First-principles data

According to HSE06 ΔSCF on r²SCAN+rVV10 geometries, a surface Ge atom (bonded to Cl and 2 Ge, and to O of the adsorbate; 1.7 Å below the adsorbate-free surface's top heavy atom) beside reacted RuO4 (inserted into a surface bond) on chlorine-passivated Ge(100)-2×1 surface with a single Cl on every dimer atom (coverage 0.78 × 10¹⁴ cm⁻²) (remark: its lab check passed, but had no case like this; a 3p hole stands in for the 3d one; other products may be lower) has a Ge 3d5/2 BE (vs. E_vac of the adsorbate-free surface, one-point calibration to experiment) of 36.55 eV and a germanium 3d5/2 core-electron binding energy shift (ΔCEBE) from the same level in the substrate of 1.19 eV.